Nb2PtPd9 (P4/mmm), neutral Nb vacancy, 24-atom cell | DFT-PBEsol (remark: doubtful) | electronic density of states near the Fermi level (within about 0.4 eV) 0.850 states/eV per atom
V4AuC3 (P6_3/mmc) | DFT-PBEsol | electronic density of states near the Fermi level (within about 0.4 eV) 0.554 states/eV per atom | Voigt–Reuss–Hill shear modulus 126.5 GPa | isotropic Young's modulus in the Voigt–Reuss–Hill (VRH) scheme 325.4 GPa | elastic stiffness c11 470.9 GPa | elastic stiffness c12 161.8 GPa | elastic stiffness c13 148.3 GPa
BaFeCoP2 (I-4m2) | DFT-PBEsol | electronic density of states near the Fermi level (within about 0.4 eV) 0.548 states/eV per atom
PdBiS (P2_13), I substitutional on S, on 1 of 8 sublattice sites | DFT-PBEsol | electronic density of states near the Fermi level (within about 0.4 eV) 0.368 states/eV per atom
TiMoSiC3 (P3m1) | DFT (r2SCAN) | electronic density of states near the Fermi level (within about 0.4 eV) 0.231 states/eV per atom
ordered LaAs0.8Sb0.2 (Immm), Te substitutional on As (site 1 of 2), on 1 of 12 sublattice sites | hybrid DFT (HSE06) | electronic density of states near the Fermi level (within about 0.4 eV) 0.120 states/eV per atom
TaSn2SSe5 (P3m1) | AM05 | electronic density of states near the Fermi level (within about 0.4 eV) 0.246 states/eV per atom
W2Mo2P5As3 (Cm) | DFT (r2SCAN) | electronic density of states near the Fermi level (within about 0.4 eV) 0.193 states/eV per atom
orthorhombic CaVO3 (Pnma) | r2SCAN+D3(BJ) | electronic density of states near the Fermi level (within about 0.4 eV) 0.399 states/eV per atom
La2PdAgSb4 (P-4m2), Au substitutional on Pd, on 1 of 4 sublattice sites | r2SCAN-L | electronic density of states near the Fermi level (within about 0.4 eV) 0.497 states/eV per atom
Ta2CoSi2 (C2/m), Ni substitutional on Co, on 1 of 6 sublattice sites | DFT-PBEsol | electronic density of states near the Fermi level (within about 0.4 eV) 0.489 states/eV per atom
La6PtSe5 (C2/m), neutral vacant Se site (site 3 of 3), 36-site supercell | hybrid DFT (HSE06) | electronic density of states near the Fermi level (within about 0.4 eV) 0.520 states/eV per atom